DFT results

Compound & System & Theory & Remark & Result \\
\hline
single Pd atom adsorbed on W(110) & - & RPBE & the same calculation in r2SCAN+rVV10 missed its lab check on barriers & adatom migration barrier for hopping in the most favourable direction 0.443 eV \\
gas-phase reaction SiCl3OCH(CH3)2 → SiCl3OCHCH3 + CH3 & - & optB88-vdW//PBE0-D3(BJ) & not checked against measurements & molar enthalpy of reaction at 298 K 354.8 kJ mol⁻¹ \\
amorphous indium gallium oxide with an atomic In:Ga ratio of 1:2 & In atom (bonded to 5 O at 2.07 to 2.25 Å), non-defective cell, melt-quench realization 2 & HSE06 on r2SCAN geometries & such values missed their lab check, which had only other elements; a learned potential made the glass & ¹¹⁵In quadrupolar coupling constant C_Q -280 MHz \\
C at a (10-11)[1-210] STGB in hcp Ru & interstitial solute, areal density 1.52 nm⁻² & PBEsol + Landauer transport & the same calculation in r2SCAN missed its lab check on pure metals' clean boundaries; may not be converged & solute-induced increase in specific grain boundary resistance 0.122 fΩ m²; specific resistance 0.406 fΩ m²; ⟨R⟩, average electron reflection probability 39.6 %; areal Landauer conductance 0.9761 ×10¹⁵ S/m² \\
gas-phase reaction Fe(acnac)2 → Fe(acnac) + acnac & acnac: 4-methylamino-3-penten-2-onato & PBE0-D3(BJ) & not checked against measurements; a ground state's spin is unsure & bond dissociation enthalpy at 298 K 461.6 kJ mol⁻¹; entropy change of the reaction at 298 K and 1 bar 206 J/(mol K) \\
otherwise bare Si(001)-(2×1) strained −3.0% in plane & reaction H* + H* → H2(g) (recombinative desorption) at the two atoms of one dimer (Si-H and Si-H), periodic surface cell, 2.22 nm² & transition-state theory on RPBE//r2SCAN+rVV10 & r2SCAN+rVV10 missed its lab check on barriers & log10 of the rate coefficient for crossing the barrier, in s⁻¹, at 400 °C -3.2; log10 of the rate coefficient for crossing the barrier, in s⁻¹, at 600 °C 0.6; log10 of the rate coefficient for crossing the barrier, in s⁻¹, at 800 °C 3.0; log10 of the rate coefficient for crossing the barrier, in s⁻¹, at 1000 °C 4.7 \\
the gas-phase oxidative addition Rh(C2H4)2(acac) + H2 → RhH2(C2H4)2(acac) & acac: acetylacetonate & transition-state theory with Eckart tunneling on ωB97M-V//ωB97X-D3(BJ) & this method missed its lab check on rates; may be far slower at low pressure & base-10 logarithm of the high-pressure-limit probability of reaction per collision at 100 °C -13.0; base-10 logarithm of the high-pressure-limit probability of reaction per collision at 200 °C -10.8; base-10 logarithm of the high-pressure-limit probability of reaction per collision at 300 °C -9.4; base-10 logarithm of the high-pressure-limit probability of reaction per collision at 400 °C -8.5 \\
gas-phase dissociative electron attachment e⁻ + Hf(tBu)Cl3 → Hf(tBu)Cl2⁻ + Cl & - & r2SCAN-D4//ωB97X-D3(BJ) & not checked against measurements & reaction threshold energy from thermochemistry at 0 K 4.69 eV \\
rutile TiO2 with 1 Zr for Ti in 8 formula units & (110) film clamped to the lattice of RuO2, space group C2, the ideal rutile cell's axes a ≤ b & DFT-LDA & the same calculation in PBEsol on the r2SCAN+rVV10 structure missed its lab check; functionals give different space groups; for one orientation of the dopants & optical dielectric constant along the a axis 7.28; high-frequency relative permittivity ε$_∞$ in the b direction 7.28; electronic (ion-clamped) permittivity along c 8.24 \\
AlN (aluminum nitride) & As-on-Al substitution (As$_{Al}$), charge +1, spin 1/2, about Cs symmetry, nucleus: Al with 4 N at 1.88 to 1.90 Å, 7.71 Å from the atom with the most spin, mean of 2 alike & DD-PBE0 on HSE06 geometries & this charge is never the stable one; rough, as it's sensitive to the k-mesh; the isotropic part lacks core polarization & isotropic component of the aluminum-27 hyperfine interaction 5.83 MHz; axial part b of the aluminum-27 hyperfine interaction (A∥ = A$_{iso}$ + 2b) 0.28 MHz \\
PSG with a 1:8 P:Si atomic ratio (modeled as Si$_{32}$P$_4$O$_{74}$) & reaction P-O + H2O → P-OH + H-O of one molecule with one P-O bond, at the bond site of the lowest-energy saddle point identified & r2SCAN+rVV10 & barely checked against measurements; the glass is a bond-switching model; probably about 0.2 eV too low, to judge by coupled cluster on molecules; a higher saddle may lie on the way; the H passes by way of another atom & activation energy relative to the molecule's lowest-energy state next to the bond 1.27 eV \\
porous OSG (SiCOH) with CH3/Si = 2/3 (Si$_{27}$C$_{18}$O$_{45}$H$_{54}$ cell) & one H2O molecule, saddle-point configuration at the limiting constriction of one cell, centered 2.4 Å from the nearest atom of the unperturbed glass matrix, minimum contact distance 2.32 Å (H to H) & r2SCAN+rVV10 & the glass is a bond-switching model; one of the path's saddles is unconfirmed, so the barrier may be too low; a lower path may be missing & highest harmonic vibrational wavenumber of the guest in the rigid glass 3870 cm-1; harmonic wavenumber ν̃ of the 2nd highest guest mode in a rigid glass matrix 3760 cm-1; 3rd highest harmonic eigenfrequency of the guest with the glass immobilised 1610 cm-1; harmonic vibrational frequency of the guest's 4th highest mode with the glass atoms frozen 210 cm-1; harmonic vibrational frequency of the guest's 5th highest mode with the glass atoms frozen 180 cm-1; harmonic vibrational frequency of the guest's 6th highest mode with the glass atoms frozen 170 cm-1 \\
the gas-phase ligand exchange Cu(acac)2 + Zn(C2H5)2 → Cu(C2H5)(acac) + Zn(C2H5)(acac) & acac: acetylacetonate & r2SCAN-D4//ωB97X-D3(BJ) & not checked against measurements & enthalpy change from reactants to products at 298 K 10.4 kJ mol⁻¹ \\
SiO2 & recoiling Si atom, α-quartz structure, bonded to 4 O, 180-atom cell at 0 K, kicked along [0.5 0.5 -1 -0.51], 36° from pointing at a bonded neighbour, on a line that passes 0.7 Å from the O atom 3.4 Å ahead & r2SCAN molecular dynamics & not checked against measurements & stored energy of the relaxed damage for a recoil energy of 39.1 eV 8.24 eV; stored energy of the relaxed damage for a recoil energy of 42.8 eV 14.49 eV \\
argon–osmium neutral-atom pair in isolation & lowest electronic state found, classical scattering, repulsive part of the potential, vs. center-of-mass energy & scalar-relativistic r2SCAN & not checked against measurements & momentum transfer cross-section σ$_{mt}$ at a collision energy of 100 eV 4.17 Å²; momentum transfer cross-section σ$_{mt}$ at a collision energy of 300 eV 2.62 Å²; momentum transfer cross-section σ$_{mt}$ at a collision energy of 1000 eV 1.43 Å²; momentum transfer cross-section σ$_{mt}$ at a collision energy of 3000 eV 0.741 Å² \\
GeO$_2$/Ge(001) (model 2) & O atom (bonded to 2 Ge at 1.76 Å with an angle of 143°; 1.7 Å into the Ge from the interface) in a stack & PBEsol ΔSCF on HSE06 geometries & atoms' shifts narrowly missed their lab check; one small model of the interface; includes this model's interface dipole & O 1s XPS peak shift towards higher binding energy from the average position inside the amorphous GeO$_2$ -1.13 eV; O 1s XPS shift (initial-state part, referenced to the average peak position inside the amorphous GeO$_2$ film) -0.07 eV; final-state term of ΔE$_B$(O 1s) relative to the mean line inside the a-GeO$_2$ -1.06 eV \\